Calculated properties

thermal ALD of TiN on N/Ti-terminated TiN(100) from Ti(CH3)2Cp2, then (CH3)3CNH2, doses: 10 Pa for 2 s then 100 Pa for 10 s, with 5 s purges / a mean-field microkinetic model on rev-vdW-DF2 (worse than guessing on published processes) (remark: this model missed its lab check; the model lacks some of a nitride's states, so a lack of growth may be false; the model has no sink for the precursor's carbon, so any that stays limits growth; no growth of TiN, with solid TiC favoured; that may be false, as this functional puts deposition too far uphill) / net growth per cycle (GPC) of N at 400 °C: 0.00 atoms/nm² / net growth per cycle (GPC) of Ti at 400 °C: 0.00 atoms/nm²